Simulation summary

We ran PBEsol on the (10$\bar{1}$0) facet of Zr$_2$V$_3$Pt (No. 194) (film 8.8 angstroms in thickness) and found that its density of states within about 0.2 eV of the Fermi level is 1.391 states/eV per atom.

We ran r2SCAN on the (11$\bar{2}$0) facet of Ba$_6$IrPt (No. 148) (film 7.6 angstroms in thickness) and found that its density of states within about 0.2 eV of the Fermi level is 0.992 states/eV per atom.

When the (11$\bar{2}$0) facet of V$_4$AuAsN$_2$ (No. 187) (film 6.0 angstroms in thickness) is calculated with WC, the density of states within about 0.2 eV of the Fermi level is 0.847 states/eV per atom.

We ran HSE06 on the (100) facet of BaCuGa$_3$ (No. 107) (film 4.4 angstroms in thickness) and found that its density of states within about 0.2 eV of the Fermi level is 0.684 states/eV per atom.

We ran r2SCAN+rVV10 on the (110) facet of HfZrTi$_2$N$_4$ (No. 99) (film 6.6 angstroms in thickness) and found that its density of states within about 0.2 eV of the Fermi level is 0.349 states/eV per atom.

We ran LDA on a freestanding sheet of TaWSe$_4$ (No. 51) (2-layer stack) and found that its density of states within about 0.2 eV of the Fermi level is 0.521 states/eV per atom.

We ran rev-vdW-DF2 on the (100) facet of Ca$_2$Pd$_2$Ga (No. 15) (film 4.8 angstroms in thickness) (remark: doubtful) and found that its density of states within about 0.2 eV of the Fermi level is 0.572 states/eV per atom.

When the (11-20) surface of Sc4IrCu2In (R-3m) (7.0 Å film) is calculated with PBEsol, the density of states within about 0.2 eV of the Fermi level is 0.882 states/eV per atom.

We ran r2SCAN+rVV10 on CaCoNiSi$_2$ (No. 119) and found that its density of states within about 0.2 eV of the Fermi level is 0.679 states/eV per atom.

When the (110) facet of Mn$_2$TiS$_4$ (No. 12) (film 9.4 angstroms in thickness) is calculated with r2SCAN, the density of states within about 0.2 eV of the Fermi level is 0.430 states/eV per atom, the spin polarisation near the Fermi level is 30.19 % and the largest spin moment on one atom is 3.875 μB.

When the (110) facet of Ir$_4$Zn$_5$ (No. 139) (film 11.2 angstroms in thickness) is calculated with PBEsol, the density of states within about 0.2 eV of the Fermi level is 0.788 states/eV per atom.

When the (010) facet of ordered MoP$_{1.5}$As$_{0.5}$ (No. 8) (film 4.7 angstroms in thickness) is calculated with BEEF-vdW, the density of states within about 0.2 eV of the Fermi level is 0.667 states/eV per atom.

When a (100) slab of Ca$_2$Ir$_2$In (~10 Å thick, indexed on the ordered crystal's axes, outermost Ca replaced by Sr) is calculated with GAM, the density of states within about 0.2 eV of the Fermi level is 0.542 states/eV per atom.

We ran PBEsol on a (100) film of Ir2CoZn (about 9 Å thick, with Mn for the outermost Co) (remark: doubtful) and found that its density of states within about 0.2 eV of the Fermi level is 0.974 states/eV per atom, its spin polarisation near the Fermi level is 11.26 % and its largest spin moment on one atom is 3.600 μB.

When the (110) facet of VSn (No. 139) (film 9.0 angstroms in thickness) is calculated with PBEsol, the density of states within about 0.2 eV of the Fermi level is 0.950 states/eV per atom.

When the (010) facet of CoPt$_2$Ni$_3$ (No. 8) (film 6.6 angstroms in thickness) is calculated with r2SCAN+rVV10, the density of states within about 0.2 eV of the Fermi level is 0.778 states/eV per atom and the largest spin moment on one atom is 2.222 μB.